First-principles data

MoCuAl4 (I4/mmm, no. 139); r²SCAN; density of states within about 0.4 eV of the Fermi level 0.163 states/eV per atom
Ti3Cu (P4/mmm, no. 123); r²SCAN (remark: doubtful: the average over energy may be far from the value at the Fermi level itself, and can even change the other way); density of states within about 0.4 eV of the Fermi level 0.965 states/eV per atom
Ta3WN4 (C2); HSE; density of states within about 0.4 eV of the Fermi level 0.281 states/eV per atom; energy of mixing from WN and TaN in the I41md structure 13.24 meV/atom
IrRh (Pmmn, no. 59), neutral Rh vacancy defect, 32-site supercell; r2SCAN+SOC; density of states within about 0.4 eV of the Fermi level 1.059 states/eV per atom
L12 Pt3Sn (Pm-3m), Re substituting for Sn, 1 in 8; r²SCAN; density of states within about 0.4 eV of the Fermi level 0.440 states/eV per atom; spin polarisation near the Fermi level 10.80 %; largest spin moment on one atom 1.633 μB
HfPdSi (P21/m, no. 11), substitutional In on the Si site (next to 4 Hf and 5 Pd), 1 in every 12 substituted; BEEF-vdW; density of states within about 0.4 eV of the Fermi level 0.344 states/eV per atom
MgYSn2 (I-42m, no. 121), neutral Sn vacancy defect (10-fold site), 32-site supercell; GGA-PBEsol; density of states within about 0.4 eV of the Fermi level 0.373 states/eV per atom
MgPd2Cu (C2/m, no. 12), substitutional Li on the Cu site, 1 in every 8 substituted; r²SCAN; density of states within about 0.4 eV of the Fermi level 0.217 states/eV per atom